Simulation summary

amorphous multicomponent oxide with In, Ga and Zn cations in a mole ratio of 10:1:1, 6 Zn atoms, defect-free, quenched sample 2 by r²SCAN (remark: not checked against measurements; a learned potential made the glass) -> initial-state ΔBE(Zn 1s), avg. of the 4 atoms bonded to 4 O vs. avg. of all Zn 0.10 eV
amorphous multicomponent oxide with In, Ga and Zn cations in a mole ratio of 2:1:1, 18 Zn atoms, defect-free, quenched sample 3 by r²SCAN (remark: not checked against measurements; a learned potential made the glass) -> initial-state ΔBE(Zn 1s), avg. of the 15 atoms bonded to 4 O vs. avg. of all Zn -0.02 eV